Computed values

1. W(NtBu)2(NMe2)2 adsorbed on fluorinated rutile SnO2(110), with 4.7 terminal F and 4.7 bridging F per nm², not dissociated, surface concentration 0.58E14 cm-2: rev-vdW-DF2//r2SCAN+rVV10 (remark: not checked against measurements; its spin isn't that in which it was relaxed; the gap nearly closes, so it's sensitive to the cell and method; depends on the slab's thickness) adsorption energy (negative if bound) -2.23 eV
2. NaCl (Fm3̄m), (001)[110] shear loading, all other σ_ij = 0: DFT-PBEsol (remark: the same calculation in r2SCAN missed its lab check) theoretical shear strength at the first true-stress peak 2.32 GPa
3. clean W(110) surface, one impact of a neutral 50 eV Ar atom, normal incidence, aimed 0.1 Å from the center of the widest gap in the top layer, impact parameters 1.57 and 1.73 Å to two top-layer W atoms, slab temperature 0 K, depth measured from the topmost host atom (negative above it): r2SCAN molecular dynamics (remark: one trajectory, not a mean) substrate kinetic energy E_k at 141.6 fs 9.15 eV, substrate kinetic energy E_k at 183.2 fs 12.40 eV, substrate kinetic energy E_k at 602.8 fs 11.75 eV
4. I-covered Si(100) at 5.1 I atoms/nm², starting from the clean p(2×2) buckled-dimer surface, lateral cell area of 1.18 nm²: rev-vdW-DF2//r2SCAN+rVV10 (remark: r2SCAN+rVV10 missed its lab check on level shifts) change in vacuum level on surface modification, aligned to the potential in the slab interior 0.14 eV
5. (100)-oriented HfF₄ surface, ligand transfer F* + BCl3 → Cl* + BFCl2, which hands Cl to a top Hf atom (originally bonded to 6 F; already with 2 Cl in place of as many F), lateral cell area of 1.52 nm²: HSE06-D3(BJ)//r2SCAN+rVV10 (remark: r2SCAN+rVV10 missed its lab check on barriers; other bonds change too) reaction barrier with respect to the adsorbed reactant 0.65 eV, TS energy relative to separated reactants 0.31 eV, reverse barrier from the adsorbed products 0.67 eV, highest overall barrier between any state and a later state, with the desorption step counted 0.65 eV
6. gaseous HCOOMe, name: methyl formate: G0W0@ωB97X-D3(BJ)//ωB97X-D3(BJ) (remark: not checked against measurements) electron binding energy of occupied level 9, numbered downward from the highest with degenerate levels taken together 20.3 eV, electron binding energy of occupied level 10, numbered downward from the highest with degenerate levels taken together 24.3 eV, electron binding energy of occupied level 11, numbered downward from the highest with degenerate levels taken together 32.0 eV, electron binding energy of occupied level 12, numbered downward from the highest with degenerate levels taken together 34.3 eV
7. cubic ZrN, diffusion of Zr-site Ag via Zr vacancies, path: the lowest for long-range travel: DFT-PBEsol (remark: not checked against measurements) migration barrier 3.40 eV
8. the gas-phase ligand exchange B(CH3)3 + SiH3N(CH3)2 → B(CH3)2(N(CH3)2) + SiH3CH3: ωB97X-D3(BJ) entropy of activation at 298 K with respect to the free reactants (singlet channel, 1 bar standard state) -224.1 J/(mol K), zero-point vibrational energy contribution to the enthalpy of activation from separated reactants along the singlet path 16.9 kJ mol⁻¹
9. TiN(111) terminated by a full O layer occupying the next N lattice sites, with one O in three bearing H, reaction O-H* + AlMe3 → O-AlMe2* + CH4 (first ligand exchange), 0.93 nm² slab cell: r2SCAN+rVV10 (remark: this method missed its lab check on barriers) activation energy with respect to the adsorbed reactant 0.21 eV, transition state energy with respect to the isolated reactants -1.49 eV, reverse barrier from the adsorbed products 0.76 eV
10. clean InP(111)A-(2×2) surface, reaction Ga(C2H5)3(g) → Ga(C2H5)2* + C2H5* (dissociative adsorption; Ga(C2H5)2 goes to the P atom and C2H5 to the In atom) at two bonded surface atoms (bare In and bare P), 1.80 nm² slab cell: r2SCAN+rVV10 zero-point vibrational contribution to the activation energy out of the adsorbed precursor state 0.02 eV, ZPE contribution to the saddle-point energy relative to the separated reactants 0.01 eV, zero-point energy correction to the adsorption energy before reaction -0.01 eV, ZPE correction to the reaction energy, separated reactants → product 0.01 eV
11. dissociation of adsorbed NbCl₅ into adsorbed NbCl₄ and Cl on the H-covered, Si-terminated NbSi₂(101̄2) surface (9.8 H nm⁻²), simulation cell of 1.53 nm² in the surface plane: harmonic transition-state theory on rev-vdW-DF2 (remark: this method missed its lab check on clean surfaces' barriers; the surface itself rearranges; the layer rearranges into a higher form than its reference, and a lower one may exist; may be too fast, as any rise to the separated fragments isn't counted) log10 of the forward rate constant in s⁻¹ at 200 °C 10.2, log10 of the forward rate constant in s⁻¹ at 300 °C 10.7, log10 of the forward rate constant in s⁻¹ at 400 °C 11.0, log₁₀ of the reaction probability per gas-surface collision at 300 °C, without blocking by the layer 0.0
12. Al(CH₃CH(CH₂)CH₃)2(CH₂CHCH₂)* → Al(CH₃CH(CH₂)CH₃)(CH₂CHCH₂)* + CH₃CH(CH₂)CH₃* step on an Al-terminated NiAl(100) slab: harmonic transition-state theory on rev-vdW-DF2 (remark: this method missed its lab check on barriers) log10 of the forward rate constant in s⁻¹ at 200 °C 7.2, log10 of the forward rate constant in s⁻¹ at 300 °C 8.1, log10 of the forward rate constant in s⁻¹ at 400 °C 8.7, log10 of the reverse rate coefficient in s⁻¹ per surface site at 300 °C, for unit coverages of the reacting species 2.7, log10 of the reaction probability per gas-surface collision at 300 °C 0.0
13. clean Mo(110) surface, surface Mo atom (bonded to 10 Mo, and to Cl of the adsorbate; 0.1 Å above the adsorbate-free surface's top heavy atom; one of 2 alike) beside intact adsorbed SiMeCl3, adsorbate coverage of 0.89 per nm²: RPBE ΔSCF on r2SCAN+rVV10 geometries (remark: its lab check passed, but had no case like this; at best metastable, as a reacted form is lower) Mo 3d5/2 core-level binding energy relative to E_F (calibrated against one experimental peak) 227.72 eV, ΔE_B(Mo 3d5/2) relative to the substrate line -0.18 eV
14. ZrC (Fm3̄m), vacancy-mediated Bi diffusion, replacing zirconium, with a zirconium-site vacancy as its partner: RPBE on r2SCAN geometries (remark: the same calculation in r2SCAN missed its lab check; an upper bound; a lower path may be missing) extrinsic diffusion activation energy (fixed vacancy concentration) 2.43 eV
15. amorphous 1:2:1 indium-gallium-zinc oxide, O atom (neighbours Ga at 1.80 Å (which has 4 O), Ga at 1.85 Å (4 O), Zn at 2.11 Å (4 O); 2.68 Å from the defect) at an O vacancy holding one H (charge -1; as H on metal; the missing O was bonded to 2 Ga and 1 Zn; nearest metals Ga at 1.4 Å, Ga at 2.1 Å, Zn at 2.6 Å, Ga at 2.9 Å and Ga at 3.1 Å): HSE06 on r2SCAN geometries (remark: such values missed their lab check; a learned potential made the glass; it may ionize in a larger cell; metals trap two of the electrons, and in HSE06 such forms are almost never as stable as charge +1) ¹⁷O quadrupole coupling constant (C_Q) 5.89 MHz, EFG tensor asymmetry 0.38
16. Al(N(CH₃)₂)3Br* → Al(N(CH₃)₂)2Br* + N(CH₃)₂* step on Al-terminated ZrAl₃(110) in the D0₂₃ (tI16) structure: RPBE//rev-vdW-DF2 (remark: this method puts whole depositions too far uphill) energy change of the surface reaction, each species adsorbed on its own -1.44 eV
17. SnS2 (P-3m1), 1T polytype, in shear on (0001) along [1-100], other stresses relaxed: optB88-vdW (remark: not checked against measurements; the indices depend on the axes' setting, which may be turned 180° about c from the usual one) shear strain (engineering) at peak stress 8.8 %
18. Ni₂Al₃ (P3̄m1), B interstitial, most stable configuration, B on the site of a displaced Ni atom, 8 Al and 3 Ni neighboring B, host Ni left off lattice positions: DFT (r2SCAN) shortest boron-aluminum distance 2.40 angstrom, shortest boron-nickel distance 2.65 angstrom, off-center displacement of B from the vacancy at the nearest ideal Ni site 0.02 angstrom
19. surface-fluorinated monoclinic HfO₂(001) bearing 7.6 bridging fluorine atoms per square nanometer, Si atom (in H6NSi2; bonded to 3 H and N; one of 2 alike) of reacted trisilylamine (split into H6NSi2 (on Hf) and SiH3 (on O)), adsorbate coverage of 0.95 per nm²: PBEsol ΔSCF on r2SCAN+rVV10 geometries (remark: its lab check passed, but had no case like this; one of several forms of this termination; the surface is metastable, as it has a lower form; other products may be lower) Si 2p3/2 core ionization energy (relative to the vacuum level of the surface with no adsorbate, calibrated using one experimental peak) 106.15 eV
20. α-AlF₃, K interstitial: DD-RSH-CAM minimum K–F interatomic distance in charge state +1 2.35 angstrom, minimum K–F interatomic distance in charge state 0 2.33 angstrom
21. (101) surface of α-cristobalite SiO₂ with 4.9 Q³ silanols/nm², band of the symmetric C-H stretch of CH3 bonded to N (6 modes per cell) at the reacting site after the step Zn-O-H* + Hf(NMe2)4 → Zn-O-Hf(NMe2)3* + HNMe2 (earlier: ZnMe2 binds at O-H and loses Me as CH4, then H2O replaces the grafted group's Me with OH, releasing CH4), lateral cell size 1.6 nm²: rev-vdW-DF2 (remark: the product may have lower forms) average length of the stretching bonds 1.109 angstrom
22. initially clean Al(110) surface with O at a coverage of 8.9 × 10¹⁴ cm⁻², recoil ejection of O from the surface, 11.0 eV O recoil perpendicular to and away from the surface, outermost site, 2 O–Al surface bonds, cell area 0.90 nm², 0 K, one run: r2SCAN molecular dynamics magnetization integrated over the atomic spheres of the O at 60.84 fs 1.24 Bohr magnetons, magnetization integrated over the atomic spheres of the O at 79.02 fs 1.31 Bohr magnetons
23. Ti-N cleavage by F⁻(aq) in TiF₃-NHTi(OH)₃ (oxidized Ti nitride surface, cluster model), 3 additional explicit water molecules, 1 M etchant, pathway in which the metal first binds the incoming group: ωB97M-V/SMD//B3LYP-D4 (remark: this method missed its lab check; includes the metal's uptake of water; the metal may hold too few waters; forms with a further bridge, which can be much lower, were left out) complexation free energy at 25 °C (reactant complex minus separated reactants) -76.4 kJ mol⁻¹, activation free energy from the separated reactants to the first transition state (Ti–F bond formation) at 25 °C -42.0 kJ mol⁻¹, relative free energy of the pre-cleavage intermediate carrying a new non-aqua ligand on the metal (25 °C, sum of isolated reactants set to zero) -102.8 kJ mol⁻¹, Gibbs free energy of the product complex relative to the separated reactants at 25 °C -163.2 kJ mol⁻¹
24. SiH₂Cl₂ on the (0001) face of β-Si₃N₄ with surface densities of 6.0 nm⁻² Cl and 6.0 nm⁻² NH, not dissociated, surface concentration 0.67E14 cm-2: r2SCAN+rVV10 (remark: not checked against measurements) adsorption energy (negative if bound) -0.24 eV